First-principles data

Task: estimate the r²SCAN+rVV10 result for the band of the O-C stretch of CH3 bonded to O (mixed with the bend of CH bonded to two C and Hf; 2 modes per cell) at the reacting site after the step O-H* + Hf(MeCp)2Me(OMe) → O-Hf(MeCp)2(OMe)* + CH4 on α-cristobalite SiO2(101) with a single-silanol density of 4.9 nm⁻² (cell area 1.6 nm²) (remark: such values missed their lab check in r2SCAN+rVV10; the product may have lower forms).
Answer: intensity-weighted ⟨ν̃_harm⟩ 1067 cm-1